When half-Heusler TiPtGe (start: r²SCAN) is calculated with G0W0@r²SCAN, the lowest direct Eg^QP (G0W0 from r2SCAN) is 2.06 eV and the ΔEg (direct minus fundamental, G0W0 from r²SCAN) is 0.86 eV.

We ran G0W0@r²SCAN on KCdGeAs2 (P-1) (start: r²SCAN) and found that its lowest direct Eg^QP (G0W0 from r2SCAN) is 1.58 eV and its ΔEg (direct minus fundamental, G0W0 from r²SCAN) is 0.11 eV.